When Cs$_3$RbPb$_4$I$_{12}$ in Pm is calculated with MACE-MPA-0 (machine-learned potential), the formation energy from the elements is -1.19 eV atom⁻¹.